Calculated properties

Calculations on a (130)-oriented ordered Zr3Ge0.5Si0.5 surface (space group P-4) with r²SCAN yield a workfunction of 3.41 eV.